Simulation summary

When a surface Al atom (bonded to 2 F and 3 O; 1.6 Å below the adsorbate-free surface's top heavy atom; one of 2 alike) beside reacted BCl3 (split into BCl2 (on O) and Cl (on Al)) on a-Al₂O₃ with F coverage of 7.2 nm⁻² (adsorption density 0.90 nm⁻²) is calculated with PBEsol ΔSCF on r²SCAN+rVV10 geometries (remark: its lab check passed, but had no case like this; one small patch, and a learned potential made the glass; the surface is metastable, as it has a lower form; other products may be lower), the core-level Al 2p3/2 binding-energy shift (relative to the substrate's own line) is 0.72 eV.